DFT results

According to DFT (PBEsol), Ti3MoCu2 (space group P4/mmm) has an electronic DOS in a window of about ±0.4 eV centered on the Fermi energy of 1.102 states/eV per atom, a Hill-averaged shear modulus GH of 44.23 GPa, a polycrystalline Young's modulus (Hill) of 121.0 GPa, an elastic constant C11 of 212.3 GPa, an elastic constant C12 of 135.4 GPa and an elastic constant C13 of 126.8 GPa.

According to hybrid DFT (HSE06), Pd3Cu2Sb (space group Cmmm, #65) has an electronic DOS in a window of about ±0.4 eV centered on the Fermi energy of 0.276 states/eV per atom.

At the MS0 level, LuScSe4 (space group P4mm, #99) (1 + 1 superlattice) shows an electronic DOS in a window of about ±0.4 eV centered on the Fermi energy of 0.149 states/eV per atom.

At the DFT (r2SCAN) level, ZrTa3AlSn (space group Amm2, #38) (2 + 2 superlattice) shows an electronic DOS in a window of about ±0.4 eV centered on the Fermi energy of 0.604 states/eV per atom.

According to DFT (PBEsol), YLuTa2N4 (space group P-3m1) (1 + 1 superlattice) has an electronic DOS in a window of about ±0.4 eV centered on the Fermi energy of 0.047 states/eV per atom.

At the DFT (PBEsol) level, Ru2Co2Cu2AlGa (space group P4mm, #99) (1 + 1 superlattice) shows an electronic DOS in a window of about ±0.4 eV centered on the Fermi energy of 1.089 states/eV per atom, a DOS spin polarization near EF of -34.47 % and a largest single-site spin moment (m_max) of 1.086 μB.

At the r2SCAN-L level, YCoFeGe2 (space group I-4m2, #119) shows an electronic DOS in a window of about ±0.4 eV centered on the Fermi energy of 0.624 states/eV per atom.

At the DFT (LDA) level, Zr4CuZnGa2 (space group R-3m, #166) shows an electronic DOS in a window of about ±0.4 eV centered on the Fermi energy of 0.725 states/eV per atom.

At the DFT (r2SCAN) level, CoIn2 (space group I4/mcm, #140) (remark: doubtful) shows an electronic DOS in a window of about ±0.4 eV centered on the Fermi energy of 0.642 states/eV per atom, a Hill-averaged shear modulus GH of 53.39 GPa, a polycrystalline Young's modulus (Hill) of 136.3 GPa, an elastic constant C11 of 159.9 GPa, an elastic constant C12 of 65.82 GPa and an elastic constant C13 of 59.32 GPa.

At the r2SCAN+rVV10 level, MnOF2 (space group P4/mmm, #123) shows an electronic DOS in a window of about ±0.4 eV centered on the Fermi energy of 0.335 states/eV per atom, a DOS spin polarization near EF of 100 % and a largest single-site spin moment (m_max) of 3.135 μB.

At the DFT (r2SCAN) level, MoNi3Pd4 (space group P-4m2) shows an electronic DOS in a window of about ±0.4 eV centered on the Fermi energy of 1.193 states/eV per atom.

At the DFT (r2SCAN) level, Pt2Cu3Ag3 (space group R-3m, #166) (1 + 1 superlattice) shows an electronic DOS in a window of about ±0.4 eV centered on the Fermi energy of 0.344 states/eV per atom.

At the r2SCAN+D3(BJ) level, TaNbS4 (space group P-6m2, #187) (3 + 3 superlattice) shows an electronic DOS in a window of about ±0.4 eV centered on the Fermi energy of 0.653 states/eV per atom.

At the DFT (LDA) level, HfZrN (space group P2/m) shows an electronic DOS in a window of about ±0.4 eV centered on the Fermi energy of 0.729 states/eV per atom.

At the WC level, V2GaC (space group P63/mmc, #194) shows an electronic DOS in a window of about ±0.4 eV centered on the Fermi energy of 0.582 states/eV per atom.

At the r2SCAN-L level, chromium monocarbide (CrC) (space group P63/mmc, #194) shows an electronic DOS in a window of about ±0.4 eV centered on the Fermi energy of 0.593 states/eV per atom.